Calculated properties

r2SCAN gives Ra$_{2}$YTaO$_{6}$ in Fm$\bar{3}$m a density of 8.73 g/cm³, an energy above competing phases of -91 meV/atom and a cohesive energy of 6.62 eV/atom.
r2SCAN+rVV10 predicts that LaRhSb in Pnma has a density of 8.68 g/cm³, an energy above competing phases of -21 meV/atom, a cohesive energy of 5.39 eV/atom and a states at Fermi level of 0.74 per eV per atom.
r2SCAN predicts that CePd2Ga3 in P6/mmm has a density of 8.67 g/cm³, an energy above competing phases of 13 meV/atom and a states at Fermi level of 0.53 per eV per atom.
r2SCAN predicts that NaMgAlF$_{6}$ in P$\bar{6}$c2 has a density of 2.87 g/cm³, an energy above competing phases of 18 meV/atom and a cohesive energy of 4.97 eV/atom.
r2SCAN predicts that SrPr3Ni4 in P21/m has a density of 6.65 g/cm³, an energy above competing phases of 55 meV/atom and a states at Fermi level of 0.76 per eV per atom.
r2SCAN predicts that NaBaH$_{3}$ in Pnma has a density of 3.34 g/cm³, an energy above competing phases of 23 meV/atom and a cohesive energy of 2.50 eV/atom.
PBE predicts that Pt$_{2}$In$_{3}$ in P$\bar{3}$m1 has a density of 11.75 g/cm³, an energy above competing phases of 15 meV/atom, a cohesive energy of 4.07 eV/atom and a states at Fermi level of 0.24 per eV per atom.
Measurements on UO2F2 (R-3m) find a density of 6.37 g/cm³ (computed from X-ray data). r2SCAN+rVV10 predicts that UO$_{2}$F$_{2}$ in R$\bar{3}$m has a density of 6.67 g/cm³, an energy above competing phases of -96 meV/atom and a cohesive energy of 6.16 eV/atom.
PBE gives AuBe2 in Fd-3m a density of 10.71 g/cm³, an energy above competing phases of 11 meV/atom, a cohesive energy of 3.62 eV/atom and a states at Fermi level of 0.13 per eV per atom.
r2SCAN+rVV10 gives Lu4In2Se7 in Amm2 a density of 6.79 g/cm³, an energy above competing phases of 33 meV/atom and a cohesive energy of 4.95 eV/atom.
r2SCAN+rVV10 gives Th$_{2}$Ge$_{2}$Te in I4/mmm a density of 9.22 g/cm³, a cohesive energy of 5.58 eV/atom and a states at Fermi level of 0.687 per eV per atom.
PBE predicts that Ba$_{2}$WMo$_{3}$P$_{4}$ in P4$_{2}$/mcm has a density of 6.88 g/cm³, a cohesive energy of 5.14 eV/atom and a states at Fermi level of 0.61 per eV per atom.
r2SCAN+rVV10 predicts that Cd(H2PO2)2 in C2/c has a density of 3.13 g/cm³, an energy above competing phases of 50 meV/atom and a cohesive energy of 3.85 eV/atom.
r2SCAN gives MgTa$_{2}$O$_{6}$ in P4$_{2}$/mnm a density of 7.81 g/cm³ and a cohesive energy of 6.99 eV/atom.
PBE predicts that CsPt$_{2}$Ga in R$\bar{3}$m has a density of 8.52 g/cm³, an energy above competing phases of 27 meV/atom, a cohesive energy of 3.97 eV/atom and a states at Fermi level of 0.43 per eV per atom.
r2SCAN+rVV10 predicts that CuGeCl3 in R3 has a density of 2.97 g/cm³, an energy above competing phases of 66 meV/atom and a cohesive energy of 3.23 eV/atom.